HSE06 at r2SCAN's lattice predicts that O on F's site next to a vacancy of F in CaF2 (Fm-3m) (charge +1, C2v symmetry) has an average distance between the defect O atom and 2 neighboring Ca atoms of 2.294 Å.